- an isolated pair of neutral N and Tc atoms, lowest electronic state found, relative to the separate atoms: scalar-relativistic ωB97M-V (remark: not checked against measurements) potential energy of interaction with the atoms 0.15 Å apart 9894.7 eV, potential energy of interaction with the atoms 0.2 Å apart 5829.2 eV, potential energy of interaction with the atoms 0.25 Å apart 3681.7 eV, potential energy of interaction with the atoms 0.3 Å apart 2410.6 eV, potential energy of interaction with the atoms 0.35 Å apart 1635.3 eV, potential energy of interaction with the atoms 0.4 Å apart 1148.8 eV
- bond scission of adsorbed CH3NCH2 that gives CH3NCH* and H* on iridium (111): rev-vdW-DF2 (remark: not checked against measurements) ΔEr (each adsorbed species calculated separately) -0.25 eV